DFT results

compound	space group	system	functional	theoretical band-gap energy [eV]
Ga2Al3P5	C2	on the lattice of Ga2Al3As5	GGA-PBEsol	1.67